Computed values

InGaO3 in #8, -1.6% biaxial strain in the (010) plane by DFT (PBEsol) → strain energy Es 4.760 meV atom⁻¹, average in-plane stress (tensile positive) -3.991 GPa
ordered Sn0.25Si0.75C in #156, +2% biaxial strain in the (0001) plane by DFT (PBEsol) → strain energy Es 13.40 meV atom⁻¹, average in-plane stress (tensile positive) 8.949 GPa
BaCoSO in #63, +2% biaxial strain in the (100) plane, other dimensions held by DFT (PBE) (remark: doubtful) → strain energy Es 6.758 meV atom⁻¹
In3GaAsSb3 in #8, -0.75% uniaxial strain along [100] by PET-OMat-S (machine-learned potential) → strain energy Es 0.423 meV atom⁻¹, uniaxial normal stress (compression negative) -0.530 GPa
ordered MoSe0.5S1.5, two-dimensional crystal, -2.4% uniaxial strain along a shortest lattice vector by Stillinger-Weber (force field) → strain energy Es 5.196 meV atom⁻¹, uniaxial stress (tension positive) -2.420 N/m
GaAl5As6 in Pmm2, +1.5% biaxial strain in the (001) plane by PET-OMat-S+D3(BJ) (machine-learned potential) → strain energy Es 3.350 meV atom⁻¹, average in-plane stress (tensile positive) 1.546 GPa
ScGaO3 in R32, +1% biaxial strain in the (0001) plane by DFT (PBE) → strain energy Es 2.276 meV atom⁻¹, average in-plane stress (tensile positive) 3.519 GPa
HfTi3O8 in P2/m, -1.2% biaxial strain in the (001) plane by DFT (PBE) → strain energy Es 3.214 meV atom⁻¹, average in-plane stress (tensile positive) -3.726 GPa